Calculated properties

1. ScAg3Al2 (P63/mmc), Hf substituting for Sc, 1 in 6: r²SCAN a-axis length 4.504 Å, unit-cell edge length c 11.96 Å, mean dopant-site bond length (CN = 14) 3.022 Å, ΔV_atom/V_atom -0.210 %
2. Ti₂WMoTe₈ (Pmm2), Ta replacing Mo (Ta_Mo), 1 of 4 replaced: BEEF-vdW (remark: doubtful: it includes the strain energy of another functional's geometry) energy of substitution -0.34 eV
3. Pb₂SnS₂Te (P-3m1): SG4 volume 27.1 A^3/atom
4. PtSeTe (P-3m1), neutral Se-on-Pt antisite defect (Se_Pt) (next to 3 Se and 3 Te), 36 atoms/cell: rVV10 DOS within ~0.4 eV of EF 0.379 states/eV per atom
5. Hf₂TaNb₃N₆ (P3m1), Pb replacing Hf (Pb_Hf) (site 1 of 2), 1 of 8 replaced: PET-OMat-S (machine-learned potential) energy of substitution 6.68 eV
6. Ag₉Cu (P4/mmm), (101)-oriented surface, 11.3 Å thick: BEEF-vdW workfunction 4.38 eV
7. Ti2NbCo (P4/mmm): PET-OMat-S (machine-learned potential) compression modulus 147 GPa
8. Zr₃Ta₂Ti₃Si₈ (Pm): r²SCAN DOS within ~0.4 eV of EF 0.451 states/eV per atom
9. Na₂AgI₃ (C2/m): GGA-PBEsol a-axis length 7.661 Å, b-axis lattice constant 13.25 Å, unit-cell edge length c 4.406 Å, volumetric mass density 4.850 g/cc, average nearest-neighbor distance ⟨dNN⟩ 3.070 Å, mean bond length at the I site for 6-fold coordination 3.127 Å
10. CrAl2 (I41/amd): HISS computed bandgap energy 0.00 eV
11. Rb₃TlTa₂S₂Br₁₀ (Pmm2): TPSS me* 1.21 m_e
12. SrAl2Ge2O8 (P-3), N substituting for O (2-fold site), 1 in 24: DD-PBE0 total magnetization of the cell 1 Bohr magnetons